Computed values

CdHgZnS3 in Cm
functional: DFT (PBE)
E_f: -0.51 eV/atom

(001) Al surface in Fm3̄m, #225, film 18.1 angstroms in thickness
functional: DFT-LDA
electron work function: 4.31 eV
lab value: work function 4.41 eV (fcc, (001) face)

(001) rock-salt AgCl surface in Fm3̄m, #225, film 11.2 angstroms in thickness
functional: DFT-LDA
remark: doubtful: it includes the strain energy of another functional's geometry
surface energy σ: 0.35 J m-2

NaSbTe₂ in R3̄m, #166, neutral copper interstitial, simulation box of 28 atoms
functional: LAK
remark: doubtful
total spin magnetic moment of the cell: 0.250 μB
largest local spin magnetic moment μ_spin: 0.015 μB

Zr₂S₂SeTe in Pm, #6, ultrathin sheet, 1-layer-thick film
functional: DFT-LDA
remark: doubtful: it includes the strain energy of another functional's geometry
E_f: -1.35 eV/atom

Si2CGe in R3m, (11-20) surface, 5.0 Å film
functional: DFT (PBEsol)
surface energy σ: 0.81 J m-2

MgCd2S3 in Imm2, (010) surface, 18.4 Å film
functional: DFT (PBEsol)
electron affinity: 4.43 eV

PdNiAl₃ in P3m1, #156, neutral native aluminum interstitial, simulation box of 30 atoms
functional: DFT (PBE)
DOS near E_F (about ±0.4 eV): 0.229 states/eV per atom

NaLi₂CuTiSe₄ in P4̄2m, #111
functional: HSE06 hybrid DFT
remark: doubtful: it includes the strain energy of another functional's geometry
enthalpy of mixing ΔH_mix from the P4̄3m end members NaCu₃TiSe₄ and NaLi₃TiSe₄: -5.001 meV per atom

fluorite-type LuH₂, neutral lutetium vacancy, simulation box of 24 atoms
functional: vdW-DF-C09
DOS near E_F (about ±0.4 eV): 0.181 states/eV per atom

InGa₃Al₂N₆ in P4̄m2, #115
functional: DFT (PBEsol)
lattice constant a: 3.206 Å
c-axis lattice parameter: 13.63 Å

Au in Fm-3m, (111) surface, 18.8 Å film
functional: DFT (PBEsol)
surface energy σ: 1.02 J m-2
lab value: Au (Fm-3m): mean surface energy 1.41 J/m² (near melting point)